Computed values

A neutral Si-on-Ge antisite (next to 2 Ge and 2 Sn) in Sn5Ge5Si2 (space group Cm) (36-atom cell, from the pure elements) was studied in r2SCAN+SOC (remark: doubtful: it includes the strain energy of another functional's geometry), where its E_form equals 0.12 eV.